Q: What does TASK give for Mg-site Lu in gamma-dimagnesium silicate (sublattice concentration 1/8)?
A: The net spin magnetization integrated over the cell is 0.995 Bohr magnetons and the largest single-site spin moment (m$_{max}$) is 0.472 Bohr magnetons.

Q: What does r²SCAN give for O-site Ge (site 1 of 3) in ditantalum pentoxide [#59] (10% Ge substitution) (remark: doubtful: the moment doesn't fit the electron count, so bands are partly filled on this k-mesh)?
A: The net spin magnetization integrated over the cell is 0.857 Bohr magnetons and the largest single-site spin moment (m$_{max}$) is 0.299 Bohr magnetons.

Q: What does TM give for Al-site Pt in iron monoaluminide [#221] (sublattice concentration 1/16) (remark: doubtful)?
A: The net spin magnetization integrated over the cell is 8.751 Bohr magnetons.

Task: estimate the r²SCAN result for a neutral Ag interstitial in Ba3LaRu2O9 [P63/mmc] (30-atom cell).
Answer: net spin magnetization integrated over the cell 5 Bohr magnetons and largest single-site spin moment (m$_{max}$) 0.940 Bohr magnetons

Q: What does rVV10 give for Lu substituting for Zr in ZrS3 [P21/m] (1 in 8) (remark: doubtful: the moment doesn't fit the electron count, so bands are partly filled on this k-mesh)?
A: The net spin magnetization integrated over the cell is 0.726 Bohr magnetons and the largest single-site spin moment (m$_{max}$) is 0.065 Bohr magnetons.

Task: estimate the rVV10 result for S-site Cr (site 3 of 3) in titanium trisulphide [#11] (sublattice concentration 1/24).
Answer: net spin magnetization integrated over the cell 4 Bohr magnetons and largest single-site spin moment (m$_{max}$) 2.838 Bohr magnetons

Q: What does r²SCAN+D3(BJ) give for I-site S in RbSr$_2$O$_6$I [#148] (sublattice concentration 1/4)?
A: The net spin magnetization integrated over the cell is 1 Bohr magnetons and the largest single-site spin moment (m$_{max}$) is 0.155 Bohr magnetons.

Task: estimate the HLE16 result for Sb-site Ge in Ba$_2$ScSbO$_6$ [#225] (sublattice concentration 1/4) (remark: doubtful).
Answer: net spin magnetization integrated over the cell 1.001 Bohr magnetons

Q: What does LDA give for Cl substituting for Se (site 2 of 3) in Rb2Sb2SSe3 [P1] (1 in 12)?
A: The net spin magnetization integrated over the cell is 1 Bohr magnetons and the largest single-site spin moment (m$_{max}$) is 0.720 Bohr magnetons.

Task: estimate the r²SCAN+rVV10 result for a neutral Cl monovacancy in a sheet of CaO$_4$Cl$_2$ (28-atom host supercell).
Answer: net spin magnetization integrated over the cell 1 Bohr magnetons and largest single-site spin moment (m$_{max}$) 0.345 Bohr magnetons

Task: estimate the r²SCAN-L result for neutral antisite Ta on the Sc sublattice in scandium orthotantalate [#10] (24-atom host supercell).
Answer: net spin magnetization integrated over the cell 2 Bohr magnetons and largest single-site spin moment (m$_{max}$) 0.550 Bohr magnetons

Q: What does r²SCAN+rVV10 give for N-site O in HgCoC$_4$N$_4$Se$_4$ [#1] (sublattice concentration 1/8)?
A: The net spin magnetization integrated over the cell is 5 Bohr magnetons and the largest single-site spin moment (m$_{max}$) is 2.467 Bohr magnetons.

Q: What does r²SCAN+rVV10 give for S-site Mo in gallium monosulfide [#166] (sublattice concentration 1/14)?
A: The net spin magnetization integrated over the cell is 2 Bohr magnetons and the largest single-site spin moment (m$_{max}$) is 1.829 Bohr magnetons.

Q: What does PBEsol give for Ca-site Ag in calcium thiosilicate [#70] (sublattice concentration 1/8)?
A: The net spin magnetization integrated over the cell is 1 Bohr magnetons and the largest single-site spin moment (m$_{max}$) is 0.219 Bohr magnetons.

Task: estimate the HSE06 result for a neutral Sc vacancy in ScVF6 [Fm-3m] (32-atom cell).
Answer: net spin magnetization integrated over the cell 5 Bohr magnetons and largest single-site spin moment (m$_{max}$) 1.870 Bohr magnetons

Q: What does HSE12s give for Gd substituting for Ta (site 2 of 2) in 6R-TaSe2 [R3m] (1 in 8)?
A: The net spin magnetization integrated over the cell is 7.978 Bohr magnetons and the largest single-site spin moment (m$_{max}$) is 7.099 Bohr magnetons.

Q: What does r²SCAN+rVV10 give for N substituting for O (next to 2 H) in H2FePO5 [C2/c] (5% N) (remark: not the ground state; doubtful: the cell isn't fully relaxed)?
A: The net spin magnetization integrated over the cell is 19 Bohr magnetons and the largest single-site spin moment (m$_{max}$) is 4.071 Bohr magnetons.

Task: estimate the PBEsol result for O-site P (next to 4 Ca and 2 Sr) in ordered Sr$_{0.2}$Ca$_{0.8}$O [#12] (sublattice concentration 1/15).
Answer: net spin magnetization integrated over the cell 1 Bohr magnetons and largest single-site spin moment (m$_{max}$) 0.498 Bohr magnetons

Q: What does r²SCAN give for Sr-site Er in cubic perovskite strontium metasilicate (25% Er substitution) (remark: doubtful)?
A: The net spin magnetization integrated over the cell is 2.417 Bohr magnetons and the largest single-site spin moment (m$_{max}$) is 2.413 Bohr magnetons.

Q: What does r²SCAN give for a neutral Y monovacancy in barium yttrium oxide [#63] (28-atom host supercell)?
A: The net spin magnetization integrated over the cell is 3 Bohr magnetons and the largest single-site spin moment (m$_{max}$) is 0.831 Bohr magnetons.

Q: What does r²SCAN give for a neutral Hg monovacancy (site 1 of 3) in ordered HgSe$_{0.75}$Te$_{0.25}$ [#31] (32-atom host supercell) (remark: doubtful: the moment doesn't fit the electron count, so bands are partly filled on this k-mesh)?
A: The net spin magnetization integrated over the cell is 1.154 Bohr magnetons and the largest single-site spin moment (m$_{max}$) is 0.062 Bohr magnetons.

Task: estimate the r²SCAN+rVV10 result for Se-site Co (site 2 of 2) in 3R-gallium monoselenide (sublattice concentration 1/14).
Answer: net spin magnetization integrated over the cell 1 Bohr magnetons and largest single-site spin moment (m$_{max}$) 1.573 Bohr magnetons

Task: estimate the r²SCAN+D3(BJ)-ATM result for Li-site K (site 1 of 2) in Li$_3$IrO$_4$ [#2] (sublattice concentration 1/18).
Answer: net spin magnetization integrated over the cell 0.000 Bohr magnetons and largest single-site spin moment (m$_{max}$) 0.941 Bohr magnetons

Q: What does mBEEF give for Cd-site Ag in UCdO$_4$ [#166] (sublattice concentration 1/4)?
A: The net spin magnetization integrated over the cell is 1 Bohr magnetons and the largest single-site spin moment (m$_{max}$) is 0.453 Bohr magnetons.

Q: What does LDA give for a neutral La monovacancy (next to 3 F) in La$_2$Se$_2$HF [#187] (24-atom host supercell) (remark: doubtful: the moment doesn't fit the electron count, so bands are partly filled on this k-mesh)?
A: The net spin magnetization integrated over the cell is 0.542 Bohr magnetons and the largest single-site spin moment (m$_{max}$) is 0.068 Bohr magnetons.

Task: estimate the OFR2 result for Sc-site Cr in MgScInS$_4$ [#74] (sublattice concentration 1/4).
Answer: net spin magnetization integrated over the cell 2.999 Bohr magnetons and largest single-site spin moment (m$_{max}$) 2.907 Bohr magnetons

Task: estimate the r²SCAN+D3(BJ)-ATM result for Se substituting for Br in RbCaBrI2 [P21/m] (1 in 6).
Answer: net spin magnetization integrated over the cell 1 Bohr magnetons

Q: What does PBEsol give for Si-site Ga in a sheet of silicon(IV) sulfide (4.17% Ga substitution)?
A: The net spin magnetization integrated over the cell is 1 Bohr magnetons and the largest single-site spin moment (m$_{max}$) is 0.113 Bohr magnetons.

Q: What does PBEsol give for vanadium-site Se in wakefieldite (yttrium vanadate) (sublattice concentration 1/6) (remark: doubtful: the moment doesn't fit the electron count, so bands are partly filled on this k-mesh)?
A: The net spin magnetization integrated over the cell is 0.836 Bohr magnetons and the largest single-site spin moment (m$_{max}$) is 0.139 Bohr magnetons.

Q: What does HISS give for vanadium-site Fe in a sheet of VPdTe$_4$ (sublattice concentration 1/6) (remark: doubtful)?
A: The net spin magnetization integrated over the cell is 6.527 Bohr magnetons.

Q: What does LDA give for F-site O in RbScHgF$_6$ [#149] (2.78% O substitution)?
A: The net spin magnetization integrated over the cell is 1 Bohr magnetons and the largest single-site spin moment (m$_{max}$) is 0.865 Bohr magnetons.

Task: estimate the r²SCAN result for Cd-site Fe in chalcopyrite cadmium tin diarsenide (sublattice concentration 1/8).
Answer: net spin magnetization integrated over the cell 3.999 Bohr magnetons and largest single-site spin moment (m$_{max}$) 3.325 Bohr magnetons